FeCrTeO₆ in P4₂nm, tetragonal was studied in r2SCAN+U and HSE06, where its static dielectric constant ε_0 equals 12.9. Within HSE06 with spin–orbit coupling, holes in WCoB in Pnma is found to have an absolute Seebeck coefficient S(T = 300 K) at doping level N = 1e+18 cm⁻³ of -6 uV/K, an absolute Seebeck coefficient S(T = 300 K) at doping level N = 1e+19 cm⁻³ of -6 uV/K, an absolute Seebeck coefficient S(T = 300 K) at doping level N = 1e+20 cm⁻³ of -6 uV/K and an absolute Seebeck coefficient S(T = 300 K) at doping level N = 1e+21 cm⁻³ of -4 uV/K. Within r²SCAN, the B 1s XPS peak of cobalt monoboride in Pnma, orthorhombic (reference: ZrB2, in space group 191) is found to have a Fermi-level-referenced binding energy (BE) of 188.32 eV, a binding energy shift ΔE_B of 0.42 eV, a ΔBE (initial-state contribution) of 0.48 eV and a final-state contribution to the core-level shift of -0.05 eV. SrCu₂SiS₄ in I4̄2m, tetragonal was studied in r²SCAN (remark: signs depend on the cell's orientation), where its piezoelectric charge coefficient d14 equals -8.8 pC/N and its piezoelectric charge coefficient d36 equals -8.9 pC/N. Within r2SCAN with spin–orbit coupling, zinc rhodate spinel (remark: The undoped crystal's own electrons and holes change the coefficient by 10 μV/K or more up to 10¹⁸ per cm³ at 900 K, and the second set's often at heavier doping and lower temperature too. Those values hang on the gap, and on giving electrons and holes the same relaxation time. r2SCAN usually makes a gap too narrow. HSE06 gives these bands a gap of 2.92 eV) is found to have an undoped electrical conductivity over relaxation time at 900 K of 0.0086 ×10¹⁸ per Ω m s. Within r2SCAN+rVV10, uranium oxide tribromide in P4₂/mnm, tetragonal is found to have a mean force-constant self-term for U of 359 N/m, a mean force-constant self-term for O of 122 N/m and a mean force-constant self-term for Br of 68 N/m. Within r²SCAN, SrAcAl3O7 in Cmm2 is found to have a √⟨u_a²⟩ of Sr at 298 K of 0.070 Å, a r.m.s. amplitude of vibration of strontium parallel to the b axis at 298 K of 0.096 Å, a u_rms of Sr along c at 298 K of 0.082 Å, a √⟨u_a²⟩ of Al at 298 K of 0.067 Å, a r.m.s. amplitude of vibration of aluminum parallel to the b axis at 298 K of 0.067 Å and a u_rms of Al along c at 298 K of 0.068 Å. Within r2SCAN+rVV10, perovskite BaZrS3 in Pnma is found to have a mean force-constant self-term for Ba of 60 N/m, a mean force-constant self-term for Zr of 162 N/m and a mean force-constant self-term for S of 103 N/m. K₂AgAs in Cmcm, orthorhombic was studied in r2SCAN+rVV10 and r2SCAN, where its strongest infrared line wavenumber equals 189 cm-1, its integrated molar absorption coefficient of the strongest IR band equals 99.0 km/mol, its total infrared absorption intensity equals 418 km/mol and its highest LO frequency of the IR-active modes equals 241 cm-1. Within r²SCAN, Ca₂AgCuF₈ in P1̄, triclinic (300 K) is found to have a cubic anharmonic force as a percentage of the harmonic force at classical thermal displacements of 21, a 4ph percentage of the scattering rate of heat-carrying modes of 11 and a Wigner coherence term as a percentage of total κ_L of 18. Within r2SCAN+rVV10 and r2SCAN, alpha-trimagnesium dibismuthide in P3̄m1, trigonal is found to have a mean optical dielectric constant of 14.89. Holes in Ba4P2O in Cmce was studied in r2SCAN with spin–orbit coupling (remark: The undoped crystal's own electrons and holes change the coefficient by 10 μV/K or more up to 10¹⁸ per cm³ at 900 K, and the second set's often at heavier doping and lower temperature too. Those values hang on the gap, and on giving electrons and holes the same relaxation time. r2SCAN usually makes a gap too narrow. HSE06 gives these bands a gap of 1.58 eV), where its absolute Seebeck coefficient S(T = 900 K) at doping level N = 1e+18 cm⁻³ equals 718 uV/K, its absolute Seebeck coefficient S(T = 900 K) at doping level N = 1e+19 cm⁻³ equals 560 uV/K, its absolute Seebeck coefficient S(T = 900 K) at doping level N = 1e+20 cm⁻³ equals 363 uV/K and its absolute Seebeck coefficient S(T = 900 K) at doping level N = 1e+21 cm⁻³ equals 175 uV/K. Within r2SCAN and PBEsol+U, AgCrHfS₄ in Cm, monoclinic is found to have a C46 of -13.9 GPa. Free holes in Ca₂ZnWN₄ in Pmn2₁, orthorhombic was studied in r2SCAN with spin–orbit coupling (remark: The holes are so heavy that they may hop rather than move in bands, which the calculation assumes), where its absolute Seebeck coefficient S(T = 300 K) at doping level N = 1e+18 cm⁻³ equals 762 uV/K, its absolute Seebeck coefficient S(T = 300 K) at doping level N = 1e+19 cm⁻³ equals 564 uV/K, its absolute Seebeck coefficient S(T = 300 K) at doping level N = 1e+20 cm⁻³ equals 368 uV/K and its absolute Seebeck coefficient S(T = 300 K) at doping level N = 1e+21 cm⁻³ equals 187 uV/K. CaAl2SiN4 in Pmn21 was studied in r²SCAN, where its upper limit of the energy barrier to polarisation reversal equals 291 meV atom⁻¹, its polar well depth ΔE per atom (upper bound) equals 291 meV atom⁻¹, its upper bound on the ideal switching field equals 55.0 MV/cm and its E_nonpolar − E_polar equals 291 meV atom⁻¹. Within r2SCAN with spin–orbit coupling, holes in Bi4SnS7 in P-3m1 (remark: The undoped crystal's own electrons and holes change the coefficient by 10 μV/K or more up to 10¹⁸ per cm³ at 300 K, up to 10²⁰ at 600 K and up to 10²⁰ at 900 K, and the second set's often at heavier doping and lower temperature too. Those values, of which some even have their sign reversed, hang on the gap, and on giving electrons and holes the same relaxation time. r2SCAN usually makes a gap too narrow. HSE06 gives these bands a gap of 0.50 eV) is found to have an absolute Seebeck coefficient S(T = 900 K) at doping level N = 1e+18 cm⁻³ of -111 uV/K, an absolute Seebeck coefficient S(T = 900 K) at doping level N = 1e+19 cm⁻³ of -100 uV/K, an absolute Seebeck coefficient S(T = 900 K) at doping level N = 1e+20 cm⁻³ of 76 uV/K and an absolute Seebeck coefficient S(T = 900 K) at doping level N = 1e+21 cm⁻³ of 149 uV/K. Within r2SCAN+rVV10, tungstenite (tungsten(IV) sulfide) in P6₃/mmc, hexagonal (600 K) is found to have a median group velocity of heat-carrying phonons along the direction of highest thermal conductivity of 2.4 km s⁻¹ and a median lifetime of the phonons responsible for heat conduction along the easiest heat-flow direction of 33 ps. Ca₃Al₂P₄ in C2/c, monoclinic was studied in r²SCAN, where its √⟨u_a²⟩ of Ca at 298 K equals 0.094 Å, its r.m.s. amplitude of vibration of calcium parallel to the b axis at 298 K equals 0.091 Å, its u_rms of Ca along c at 298 K equals 0.126 Å, its √⟨u_a²⟩ of Al at 298 K equals 0.085 Å, its r.m.s. amplitude of vibration of aluminum parallel to the b axis at 298 K equals 0.081 Å and its u_rms of Al along c at 298 K equals 0.086 Å. Electrons in PbZr3O7 in P21/m was studied in r2SCAN with spin–orbit coupling, where its peak τ-scaled power factor σS²/τ at 300 K equals 4.3 ×10¹⁰ W/(m K² s), its peak τ-scaled power factor σS²/τ at 600 K equals 8.3 ×10¹⁰ W/(m K² s) and its peak τ-scaled power factor σS²/τ at 900 K equals 11 ×10¹⁰ W/(m K² s). Within r²SCAN, NaLuP₂S₆ in P1̄, triclinic is found to have a static dielectric constant ε_0 of 10.0. Within r2SCAN+U, Ca₂NbMoO₆ in P2₁/c, monoclinic (600 K) is found to have an upper cut-off frequency enclosing 50% of the integrated spectral thermal conductivity κ(ω) for 100 nm grains of 89 cm-1 and an upper cut-off frequency enclosing 90% of the integrated spectral thermal conductivity κ(ω) for 100 nm grains of 298 cm-1. 1T-SnSeS (600 K) was studied in r2SCAN+rVV10, where its median MFP of heat-carrying phonons equals 25 nm, its thermal-conductivity-weighted median phonon group velocity equals 2.7 km s⁻¹ and its median heat-carrier lifetime equals 7.7 ps. Ba2V2O7 in P-1 was studied in r²SCAN, where its minimum vanadium–oxygen bond distance d_min equals 1.65 Å and its minimum barium–oxygen bond distance d_min equals 2.55 Å. Within r²SCAN, ZnGaPS in R3m, rhombohedral is found to have a maximum e_33 over all directions of 0.06 C m⁻², a maximum d_33 over all directions of 0.4 pC/N, a highest shear-mode piezoelectric charge coefficient of 0.8 pC/N, a hydrostatic charge coefficient d_h (absolute value) of 0.4 pC/N, a largest longitudinal piezoelectric voltage constant of 5.0 mV m/N and a max. coupling kt² of 0.0 %. olivine lithium zinc chloride was studied in r²SCAN, where its F_vib including zero-point energy at 50 K equals 33 meV atom⁻¹, its F_vib including zero-point energy at 100 K equals 29 meV atom⁻¹, its F_vib including zero-point energy at 200 K equals 10 meV atom⁻¹, its F_vib including zero-point energy at 298 K equals -19 meV atom⁻¹, its F_vib including zero-point energy at 600 K equals -152 meV atom⁻¹ and its F_vib including zero-point energy at 1000 K equals -386 meV atom⁻¹. BaV₂O₅ in Pmmn, orthorhombic was studied in r2SCAN+U and HSE06, where its highest LO frequency of the IR-active modes equals 1006 cm-1. Within GGA-PBEsol, AuCrTe₄ in P2/m, monoclinic is found to have an electron-phonon resistivity at 300 K of 100.0 μΩ-cm. Within r2SCAN+U, In₂AlMoO₆ in R3, rhombohedral is found to have a mean force-constant self-term for In of 266 N/m, a mean force-constant self-term for Al of 258 N/m, a mean force-constant self-term for Mo of 385 N/m and a mean force-constant self-term for O of 215 N/m. KDy2Cl7 in P21/c was studied in r2SCAN+rVV10 (remark: without LO-TO splitting), where its highest optical phonon frequency at Γ equals 279 cm-1. Cu3VTe2Se2 in Cmm2 was studied in r²SCAN, where its highest lattice vibrational frequency equals 349 cm-1, its frequency of the highest longitudinal optical (LO) mode at the Γ point equals 342 cm-1, its first moment of the normalized phonon density of states equals 160 cm-1, its equivalent Debye temperature for the first phonon frequency moment equals 306 K, its largest frequency gap in the phonon band structure equals 93 cm-1 and its ZPE equals 29.7 meV atom⁻¹. NiAs-type PtSb in P6₃/mmc, hexagonal was studied in r²SCAN, where its ρ (I ∥ a) at 300 K equals 17 μΩ-cm and its resistivity parallel to c at 300 K equals 21 μΩ-cm. carbon in R3̄m, rhombohedral was studied in r2SCAN with spin–orbit coupling (remark: The undoped crystal's own electrons and holes change the coefficient by 10 μV/K or more up to 10²⁰ per cm³ at 300 K, up to 10²⁰ at 600 K and up to 10²⁰ at 900 K, and the second set's often at heavier doping and lower temperature too. Those values, of which some even have their sign reversed, hang on the overlap, and on giving electrons and holes the same relaxation time. r2SCAN can close a real gap. HSE06 gives these bands no gap), where its undoped electrical conductivity over relaxation time at 300 K equals 17 ×10¹⁸ per Ω m s, its undoped electrical conductivity over relaxation time at 600 K equals 26 ×10¹⁸ per Ω m s and its undoped electrical conductivity over relaxation time at 900 K equals 33 ×10¹⁸ per Ω m s.